At the LAK level, Zr3C2 (P63/mmc) shows a calculated E_gap of 0.0 eV.

At the r2SCAN level, half-Heusler FeTaSb shows a frequency of the lowest Γ-point optical mode (negative values denote imaginary frequencies) of 181.2 1/cm.

According to PBE0@PBE, a sheet of WMoS4 (on the lattice of WMoSe4) has a valence band maximum below the vacuum level of 6.1 eV.

According to PBEsol, AlInCdO4 (R3m) has a mean atomic volume of 12 Å3/atom.